crystal & symmetry & theory & remark & energy of mixing from RaAsH and RaPH in the R3m structure [meV/atom] \\
\hline
Ra$_{4}$As$_{3}$PH$_{4}$ & R3m & r²SCAN+D3(BJ) & doubtful: it includes the strain energy of another functional's geometry & 1.739 \\
Ra$_{2}$AsPH$_{2}$ & Pm & PBEsol+SOC & doubtful: it includes the strain energy of another functional's geometry & 2.568 \\